Simulation summary

hydroxylated hexagonal La2O3(0001), with 10.0 OH per nm², Zr atom (in C7H11NZr; bonded to N and 5 C, and to 3 O of the surface) of the adsorbed product of the step O-H* + O-Zr(C5H5)(NMe2)2* → (O)2Zr(C5H5)(NMe2)* + HNMe2 (earlier: ZrCp(NMe2)3 binds at O-H and loses NMe2 as HNMe2), coverage 0.83 per nm² by r2SCAN+rVV10 (remark: one of several forms of this termination; the surface is metastable, as it has a lower form; the product may have lower forms) -> bonded Zr–N distance 2.26 Å, length of the shortest zirconium–carbon bond 2.64 Å, longest Zr–C bond length 2.66 Å, shortest Zr–O bond length to the surface 1.94 Å, longest adsorbate–surface Zr–O bond 2.25 Å, Δz above the uppermost heavy atom of the adsorbate-free surface 1.1 Å
As-doped ZnTe (F-43m, 6.25% of Te sites substituted, 1.1×10²¹ cm⁻³), periodic array of neutral dopants, at the undoped r2SCAN+rVV10 lattice, no spin-orbit coupling by TASK on r2SCAN geometries (remark: not checked against measurements) -> theoretical bandgap of the undoped material 2.618 eV
amorphous indium-gallium oxide (2:1 In:Ga), In atom (bonded to 5 O; 3.02 Å from the defect) at two interstitial H from a split H2 (charge 0; as one H on metal and a hydroxyl; the metals nearest to either H are In at 1.7 Å, Ga at 2.5 Å, In at 2.7 Å, In at 2.8 Å and In at 3.0 Å) by r2SCAN (remark: not checked against measurements; a learned potential made the glass; with the core hole its sign may differ) -> In 1s binding energy shift without final-state effects, relative to the In average in the defect-free film 0.20 eV, initial-state ΔBE(In 1s) vs. the same atom without the defect 0.12 eV
porous organosilicate glass (SiCOH) with two methyl groups to three Si (modelled as Si27C18O45H54), reaction Si-CH3 + HBr → Si-Br + CH4 of one molecule with one Si-CH3 bond, at one 1.84 Å bond picked as typical, with the attacked Si bonded to 3 O and 1 C, and the leaving C to 3 H and 1 Si at angles of 110°, 111° and 111° to the bond by rev-vdW-DF2 on r2SCAN+rVV10 geometries (remark: the same calculation in r2SCAN+rVV10 missed its lab check on reaction energies; the glass is a bond-switching model) -> final-state energy relative to the free reactant molecule and pristine glass (by-product in the gas phase, negative if exoergic) -0.90 eV
a parallel bilayer of MgBr2 on GaSe sliding from AbbA BcA to AbbA CaB stacking, sites lettered from the bottom, anions in capitals, strained to a common lattice by optB86b-vdW (remark: not checked against measurements) -> lattice parameter a 3.791 Å, change in the electrostatic potential rise from the vacuum below to the vacuum above 17.7 mV, out-of-plane 2D switchable polarisation (magnitude of ΔPz/2) 0.078 pC/m
amorphous In-Zn oxide (In:Zn = 1:5), O atom (bonded to 1 In and 4 Zn; 3.03 Å from the defect) at an O vacancy (charge 0; the missing O was bonded to 1 In and 3 Zn; nearest metals Zn at 1.5 Å, Zn at 2.0 Å, Zn at 2.4 Å, In at 2.5 Å and Zn at 3.1 Å) by r2SCAN (remark: such values missed their lab check; a learned potential made the glass) -> ¹⁷O quadrupole coupling constant (C_Q) -4.00 MHz, electric field gradient asymmetry parameter 0.23
AlGa7As8 (F-43m, No. 216), Cr interstitial defect, an ordered alloy by DD-RSH-CAM (remark: a lower state may be missing; a charge may not be stable; a further charge may be stable; this method missed its lab check) -> highest stable defect charge state 2 e
bulk CdTe (F-43m) in which 3.12% of the tellurium sites are occupied by nitrogen (impurity density 4.5×10²⁰ cm⁻³), periodic array of neutral dopants, at the undoped r2SCAN+rVV10 lattice, no spin-orbit coupling by r2SCAN (remark: the same calculation in HSE06 missed its lab check) -> optical band gap widening of the undoped host with the same number of holes in the rigid-band model 0.247 eV, conductivity effective mass of the undoped host with the same number of holes in the rigid-band model 0.614 m₀, unscreened plasma energy of the undoped host in the rigid-band approximation at the same hole concentration 1.01 eV
amorphous gallium-zinc oxide (5:1 Ga:Zn), O atom (bonded to 3 Ga at 1.80 to 2.17 Å), defect-free, quenched sample 5 by r2SCAN with semicore states (remark: such values missed their lab check; a learned potential made the glass; the sign means little, as η is near 1) -> ¹⁷O quadrupole coupling constant (C_Q) -5.49 MHz
a-InGaZnO (In:Ga:Zn = 2:3:1), O atom (bonded to 1 In and 2 Ga at 1.82 to 2.14 Å), defect-free, quenched sample 7 by r2SCAN with semicore states (remark: such values missed their lab check; a learned potential made the glass) -> ¹⁷O quadrupole coupling constant (C_Q) 4.15 MHz
substitutional Ge on the Zr site in amorphous Ni50Zr50, mean over sites by PBEsol on r2SCAN geometries (remark: the same calculation in r2SCAN missed its lab check; a learned potential made the glass; some hops differ from the host atom's; only 1 site gave a value; sites were chosen for an easy hop of the host's atom) -> activation energy of the vacancy hop relative to that of Zr itself (difference in barriers minus vacancy binding) 0.10 eV
corundum (Al2O3), La replacing Al complexed with Y replacing Al, in its lowest form at each charge by HSE06 (remark: not checked against measurements) -> charge-state transition level (2+/+) referenced to the VBM 0.46 eV, shift per unit pressure of the (+2/+1) defect level measured from the valence band edge, ET − EV -9 meV/GPa, pressure dependence of the (+2/+1) level depth below EC, d(EC − ET)/dP 60 meV/GPa
GaF3(01-12) carrying one additional GaF3 formula unit, added Ga atom (originally bonded to 6 F) carrying 3 Br (the surface has 3 F fewer), 2.01 nm² cell by r2SCAN+rVV10 -> Bader partial charge on the gallium atom 1.70 e, summed ligand Bader charge -1.30 e, Δz of the Ga atom (positive outward) 0.44 Å, shortest gallium–surface bond length 1.90 Å, residual coordination number of the Ga atom to the surface 2
an extra He atom in amorphous TaN, in one cell, at the highest saddle of the easiest endless path, with nearby atoms Ta 1.81, Ta 2.00, N 2.08 Å away by r2SCAN (remark: a learned potential made the glass; no mode is imaginary here, as the unstable one also moves the host) -> helium vibrational wavenumber in the fixed host (lowest of three modes) 477 cm⁻¹, second-highest of the three vibrational frequencies of He in the frozen host 664 cm⁻¹, frequency of the highest of three localized He vibrations with the host held fixed 1077 cm⁻¹
zircon-type ZrSiO4, F replacing O complexed with P replacing Si, charge +1, spin 1/2, about Cs symmetry, nucleus: Zr with 7 O at 2.11 to 2.27 Å and 1 F at 2.23 Å, 3.53 Å from the atom with the most spin by HSE06 (remark: this charge is never the stable one; the isotropic part is numerically unsure by about 3 MHz; the isotropic part lacks core polarization) -> smallest-magnitude principal value of the ⁹¹Zr hyperfine tensor -7.76 MHz, intermediate-magnitude principal value of the ⁹¹Zr hyperfine tensor -7.92 MHz, zirconium-91 principal hyperfine coupling (largest in magnitude) -13.7 MHz
gas-phase dissociation Se(OH)(OtBu) → Se(OH) + OtBu by B2GP-PLYP-D3(BJ)//ωB97X-D3(BJ) (remark: not checked against measurements) -> bond cleavage energy at 0 K 2.53 eV